First-principles data

1. As2S5 (Fdd2), (311) surface: r2SCAN+rVV10 (remark: may be polar) specific surface energy 0.1 J/m^2
2. HfTiIr (Imma), (103) surface: DFT-r2SCAN specific surface energy 2.5 J/m^2
3. ZrFe3Ge2(10-1) surface (P21/m): DFT-r2SCAN specific surface energy 1.5 J/m^2
4. ZnTiNb2O8 (P2), (10-1) surface: r2SCAN+rVV10 specific surface energy 1.3 J/m^2
5. Ba3NiO4(11-20) surface (R-3c): DFT-r2SCAN specific surface energy 0.8 J/m^2
6. Nb3Al2(211) surface (P4/mbm): DFT-r2SCAN specific surface energy 2.3 J/m^2
7. Hf4AlP(112) surface (I422): DFT-r2SCAN specific surface energy 2.2 J/m^2
8. Fe4Ni5(105) surface (I4/mmm): DFT-r2SCAN specific surface energy 2.5 J/m^2
9. Ti8O13(11-23) surface (R-3): DFT-r2SCAN specific surface energy 0.8 J/m^2
10. Fe2Co3Al(10-13) surface (P-3m1): DFT-r2SCAN specific surface energy 2.8 J/m^2
11. Tl2SeBr4Cl2(213) surface (I4/mmm): DFT-r2SCAN (remark: perhaps lowered by a distortion) specific surface energy 0.1 J/m^2
12. Li2SnSe3 (Cc), (100) surface: DFT-r2SCAN (remark: may be polar) specific surface energy 0.4 J/m^2
13. beta-ThSiO4(010) surface: DFT-r2SCAN specific surface energy 0.9 J/m^2
14. Mn2CoSn3(110) surface (Cmmm): DFT-r2SCAN specific surface energy 0.9 J/m^2
15. Hf8Ni4N (Imma), (100) surface, no spin: DFT-r2SCAN specific surface energy 2.2 J/m^2
16. L21 Pd2MnGe(110) surface: DFT-r2SCAN specific surface energy 1.1 J/m^2
17. CuCo4Se8 (F-43m), (211) surface, no spin: DFT-r2SCAN specific surface energy 0.6 J/m^2
18. MgZnO2(120) surface (Pmc21): DFT-r2SCAN specific surface energy 1.3 J/m^2
19. BaAg4Te3(101) surface (P4/mmm): r2SCAN+rVV10 specific surface energy 0.5 J/m^2
20. ThNbC2 (Pnma), (102) surface: r2SCAN+rVV10 specific surface energy 2.1 J/m^2
21. CuIn5Te8 (C2), (11-1) surface: r2SCAN+rVV10 specific surface energy 0.5 J/m^2
22. LaIrCu(101) surface (Imma): DFT-r2SCAN (remark: perhaps lowered by a distortion) specific surface energy 1.2 J/m^2
23. CaBi3O6(10-11) surface (R-3): DFT-r2SCAN (remark: perhaps lowered by a distortion) specific surface energy 0.3 J/m^2
24. CaRhAs2(131) surface (Cmcm): r2SCAN+rVV10 specific surface energy 0.8 J/m^2